DFT results

DFT-r2SCAN gives PbSbO<sub>2</sub>At (Cmcm, orthorhombic) a volume of 23.0 Å^3/atom.